Calculated properties

* HfNbO4 (space group Pmmn), (010) surface, d_slab = 7.2 Å: PBE calculated smallest direct gap 0.153 eV